Calculated properties

When the reaction H2 → H* + H* (dissociative adsorption) on clean r-TiO2(110) (1.15 nm² slab cell) is calculated with r2SCAN+rVV10 (remark: a product with both H on O may be much lower; sensitive to the slab's thickness), the new H-O bond length in the product is 0.97 Å and the new H-Ti bond length in the product is 1.71 Å.